Compound; System; Theory; Remark; Result
gas-phase ligand exchange Pt(acac)2 + SiH(CH3)3 → PtH(acac) + Si(CH3)3(OC(CH3)(CHC(CH3)(O))); acac: acetylacetonate; PBE0-D3(BJ)//ωB97X-D3(BJ); not checked against measurements; enthalpy of the singlet transition state for step 2 of 2 relative to the separated reactants at 298 K 50.0 kJ/mol
bimolecular gas-phase exchange WBr₅ + Al(CH₃)₃ → W(CH₃)Br₄ + Al(CH₃)₂Br; -; PBE0-D3(BJ)//ωB97X-D3(BJ) (ωB97X-V for some structures); "not checked against measurements; part of the path wasn't followed, so the barrier may be higher; strong spin-orbit coupling is left out"; transition-state enthalpy at 298 K (relative to the separated reactants, doublet path) -37.4 kJ/mol
vapor-phase addition of SiH₂Cl₂ to the tantalum complex Ta((CH₃)₃CN)(N(CH₃)₂)3 to form Ta(SiH₂ClNC(CH₃)₃)(N(CH₃)₂)3Cl; -; PW6B95-D3(BJ)//ωB97X-D3(BJ); not checked against measurements; enthalpy of the singlet transition state for step 1 of 2 relative to the separated reactants at 298 K -9.9 kJ/mol
gas-phase reaction of Ti(N(CH₃)₂)4 with SiH₂Cl₂ to form Ti(N(CH₃)₂)3(SiHCl₂) and HN(CH₃)₂; -; PBE0-D3(BJ)//ωB97X-D3(BJ); "not checked against measurements; part of the path wasn't followed, so the barrier may be higher"; enthalpy of the singlet transition state for step 1 of 2 relative to the separated reactants at 298 K 43.4 kJ/mol
the gas-phase ligand exchange W(CH3)3F3 + Al(CH3)3 → W(CH3)4F2 + Al(CH3)2F; -; r²SCAN-D4//ωB97X-D3(BJ); not checked against measurements; enthalpy of the singlet transition state for step 2 of 2 relative to the separated reactants at 298 K -65.8 kJ/mol
the gas-phase ligand exchange WO2Cl2 + BBr3 → WO2BrCl + BBr2Cl; -; PBE0-D3(BJ)//ωB97X-D3(BJ); not checked against measurements; enthalpy of the singlet transition state for step 1 of 2 relative to the separated reactants at 298 K 27.6 kJ/mol
gas-phase ligand exchange Co(acac)2 + SiCl₄ → Co(acac)Cl + SiCl₃OC(CH₃)(CHC(CH₃)(O)); acac: acetylacetonate; r²SCAN-D4//ωB97X-D3(BJ); not checked against measurements; H(TS) − H(separated reactants) at 298 K, quartet path, step 2 of 2 10.2 kJ/mol
gas-phase oxygen transfer Cu(acac) + N2O → CuO(acac) + N2; acac: acetylacetonate; r²SCAN-D4//ωB97X-D3(BJ); "the same calculation in ωB97M-V missed its lab check on activation energies; a far lower saddle may exist"; relative enthalpy of the triplet transition state for step 2 of 2 at 298 K (separated reactants = 0) 39.4 kJ/mol
bimolecular gas-phase exchange Rh(CH₂CHCH₂)₃ + TiCl₄ → Rh(CH₂CHCH₂)₂Cl + Ti(CH₂CHCH₂)Cl₃; -; r²SCAN-D4//ωB97X-D3(BJ); "not checked against measurements; part of the path wasn't followed, so the barrier may be higher; a lower saddle may exist"; enthalpy of the singlet transition state for step 1 of 2 relative to the separated reactants at 298 K 63.3 kJ/mol
the gas-phase protolysis PtH(CH3)(cod) + H2 → PtH2(cod) + CH4; cod: 1,5-cyclooctadiene; ωB97M-V//ωB97X-D3(BJ); this method missed its lab check on activation energies; enthalpy of the singlet transition state for step 1 of 2 relative to the separated reactants at 298 K 78.4 kJ/mol
gas-phase addition MoO₂(pentane-2,4-dionato)2 + HCHO → Mo(HCOO)(pentane-2,4-dionato)2(OH); acac: acetylacetonate; ωB97M-V//ωB97X-D3(BJ); not checked against measurements; relative enthalpy of the triplet transition state for step 1 of 2 at 298 K (separated reactants = 0) 221.3 kJ/mol
homogeneous gas-phase silylation step Pt(CH₃)₂(CO)₂ + Si₂H₆ → Pt(SiH₃)(CH₃)(CO)₂ + SiH₃CH₃; -; PW6B95-D3(BJ)//ωB97X-D3(BJ); "not checked against measurements; a far lower saddle may exist"; enthalpy of the singlet transition state for step 2 of 2 relative to the separated reactants at 298 K 88.8 kJ/mol
bimolecular gas-phase exchange MoOF₄ + TiCl₄ → MoOClF₃ + TiCl₃F; -; ωB97M-V//ωB97X-D3(BJ); "not checked against measurements; part of the path wasn't followed, so the barrier may be higher"; enthalpy of the singlet transition state relative to the separated reactants at 298 K 19.7 kJ/mol
the gas-phase protolysis Ta(OH)2I3 + H2O → Ta(OH)3I2 + HI; -; PW6B95-D3(BJ)//ωB97X-D3(BJ); the same calculation in ωB97M-V missed its lab check on activation energies; enthalpy of the singlet transition state for step 2 of 2 relative to the separated reactants at 298 K -12.8 kJ/mol
the gas-phase ligand exchange SiH2(OCH3)2 + SiH4 → SiH3OCH3 + SiH3OCH3; -; ωB97M-V//ωB97X-D3(BJ); "not checked against measurements; part of the path wasn't followed, so the barrier may be higher"; enthalpy of the singlet transition state relative to the separated reactants at 298 K 102.4 kJ/mol
bimolecular gas-phase exchange Ti(CH₃)Br₃ + Al(CH₃)₃ → Ti(CH₃)₂Br₂ + Al(CH₃)₂Br; -; r²SCAN-D4//ωB97X-D3(BJ); "not checked against measurements; a lower saddle may exist"; enthalpy of the singlet transition state for step 2 of 2 relative to the separated reactants at 298 K 6.6 kJ/mol